Computed values

* dehydrated a-SiO2 (strained, exposed Si sites, 1.4 free OH nm⁻²), O atom (bonded to C and Si, and to Si of the surface) of intact adsorbed SiPh(OMe)3, areal coverage of 0.69 per square nanometer: r²SCAN on r²SCAN+rVV10 geometries (remark: one small patch, and a learned potential made the glass; the surface is metastable, as it has a lower form; at best metastable, as a reacted form is lower) ground-state Bader charge of O -1.44 e, Bader charge of O with the core hole (hole charge included) -0.85 e, adsorbate's uptake of Bader electrons in response to core ionisation (overstates the charge transfer) 0.12
* ferroelectric t-PbTiO3(001) (P4mm) between (001)-oriented gold plates with no voltage across them, 17 cation planes thick, TiO2-terminated, fcc Au electrodes strained to the film, abrupt single-domain model: r²SCAN+rVV10 (remark: not checked against measurements; the electrode is strained by up to 5.7%; a band edge is near the Fermi level in r2SCAN+rVV10, so carriers may spill into the film) ratio of the out-of-plane polarization in the middle of the film to that of the bulk 82 %